Calculated properties

cluster of 3 tantalum atoms on adsorbate-free CoSi2(111) whose surface is a Si-Co-Si trilayer, lowest flat-lying form | r2SCAN+rVV10 | shortest Ta-Ta distance within the cluster: 2.90 Å | shortest distance to a surface Si atom: 2.49 Å | net Bader charge on the cluster: 2.40 e | net Hirshfeld spin moment on the cluster: 0.0 μB | adhesion energy against the free cluster frozen in this shape (positive if bound): 16.95 eV
Ni2Al3 in No. 164, fluorine trapped by the nickel vacancy, F next to 2 Al, including the vacancy's formation, F taken from HF with release of H2, removed Ni referred to the pure element | r²SCAN (remark: not checked against measurements) | solution energy (without zero-point energy): 1.29 eV | solution energy (with zero-point energy): 1.23 eV
orthorhombic (Pca2_1) Hf0.5Zr0.5O2(001) ferroelectric capacitor with N-terminated TiN(111) electrodes at zero bias, 8 cation planes thick, ordered alloy, rock-salt TiN strained to fit the film, abrupt single-domain model, polarization counted from cubic fluorite, with 1/2 O added for each outermost cation at its top interface, polarized away from the top interface, at the interface that the polarization points toward | r2SCAN+rVV10 (remark: not checked against measurements; an electrode reconstructed; the film reconstructed here) | areal density of contacts from the film's Zr to the electrode's N: 7.6 per nm² | shortest length of contacts from the film's Zr to the electrode's N: 2.30 Å | mean length of contacts from the film's Zr to the electrode's N: 2.61 Å | areal density of contacts from the film's Zr to the electrode's Ti: 11.4 per nm² | shortest length of contacts from the film's Zr to the electrode's Ti: 3.12 Å | mean length of contacts from the film's Zr to the electrode's Ti: 3.52 Å
NH2NH adsorbed on Ru(0001) precovered with 1.3 dmpd per nm², 1.59 nm² cell, dmpd: 2,4-dimethylpentadienyl | rev-vdW-DF2 (remark: this method missed its lab check on clean surfaces) | formation energy (against NH3(g) and H2(g)): 0.34 eV
ordered Hf0.5Zr0.5O2 in No. 7, N_O-Si_Hf, polar orthorhombic phase, Hf and Zr in alternate (001) planes, charge 0, spin 1/2, on the O site with 2 Hf and 1 Zr at a mean 2.11 Å, about C1 symmetry, nucleus: Hf with 6 O at 2.10 to 2.22 Å and 1 N at 2.25 Å, 2.25 Å from the atom with the most spin | r2SCAN on HSE06 geometries (remark: this charge is never the stable one) | net spin on the atom (in its Voronoi cell): -0.005 electrons
gaseous InH2(OH), name: dihydrido(hydroxo)indium | G0W0@ωB97X-D3(BJ)//ωB97X-D3(BJ) (remark: not checked against measurements) | binding energy of occupied level 2 (counted from the highest, with levels of like energy grouped): 11.0 eV | binding energy of occupied level 3 (counted from the highest, with levels of like energy grouped): 11.5 eV | binding energy of occupied level 4 (counted from the highest, with levels of like energy grouped): 13.9 eV | binding energy of occupied level 5 (counted from the highest, with levels of like energy grouped): 15.9 eV | binding energy of occupied level 6 (counted from the highest, with levels of like energy grouped): 24.9 eV | binding energy of occupied level 7 (counted from the highest, with levels of like energy grouped): 29.7 eV
Sn at the Mo(110)/TiN(111) coincidence interface with N-terminated TiN, one solute atom per 0.98 nm², matched at 14:13 surface cells, rotated by 0.8°, TiN strained by 0.2% and -2.7% | r²SCAN (remark: not checked against measurements; an idealized interface, with no sites tried inside the TiN; the fracture surfaces are metastable) | free-surface segregation energy from a substitutional site in bulk Mo (negative if bound) (solute on the Mo fracture surface): -2.85 eV
rutile SnO2(110) fluorinated to a coverage of 9.3 F atoms/nm², ligand transfer F* + TiCl4 → Cl* + TiFCl3, which hands Cl to a top Sn atom (originally bonded to 5 O and 1 F), 1.29 nm² cell | rev-vdW-DF2//r2SCAN+rVV10 (remark: r2SCAN+rVV10 missed its lab check on barriers; a higher saddle may lie on the way; a more strongly bound state lies off this path; sensitive to the slab's thickness) | overall barrier (largest rise from any state to a later one, desorption included): 0.37 eV